{"compound": "germanium dangling bond with two Ge neighbors and one O neighbor, near the interface between Ge(001) and GeO₂", "system": "0.9 Å into the Ge from interface 1, total charge 0, reaction: Ge-H + NH3 → Ge-NH2 + H2", "method": "RPBE", "remark": "one path at one site in one model; the bonds that change differ from those named; an end point may not be fully relaxed; may include a change elsewhere in the stack; the path dips below its start; not checked against measurements", "initial-state energy E_IS referenced to the isolated neutral passivated dangling bond and NH₃(g) [eV]": 1.36}
{"compound": "Si dangling bond back-bonded to three O atoms near the interface of SiO₂ on Si₀.₅Ge₀.₅(001) strained to Si", "system": "3.6 Å into the amorphous SiO2 from interface 2, total charge 0, reaction: Si-H + NH3 → Si-NH2 + H2", "method": "HISS", "remark": "one path at one site in one model; an end point may not be fully relaxed; the reactants have a lower arrangement; not checked against measurements", "initial-state energy E_IS referenced to the isolated neutral passivated dangling bond and NH₃(g) [eV]": 0.15}
{"compound": "near-interface Si dangling bond backed by three N, Si₃N₄ on the polar faces of Al₀.₂₅Ga₀.₇₅N", "system": "5.1 Å into the amorphous Si3N4 from interface 2, the N face, (000-1), of Al0.25Ga0.75N against Si3N4, total charge 0, reaction: among the atoms of Si-H + NH3, a step that breaks Si-H, Si-H and N-H and forms Si-H, Si-H and H-N", "method": "RPBE", "remark": "one path at one site in one model; not checked against measurements", "initial-state energy E_IS referenced to the isolated neutral passivated dangling bond and NH₃(g) [eV]": 1.34, "E_FS relative to isolated neutral passivated site + NH₃(g) [eV]": 1.34}